Computed values

1. C12H16Br2N2Na2O7S2 [C2]: r²SCAN+rVV10 G 7.2 GPa, Young modulus 18.4 GPa, Poisson's coefficient ν 0.27, density ρ 2.01 g/cc, hydrostatic bulk modulus 11.1 GPa, universal anisotropy index A^U 1.8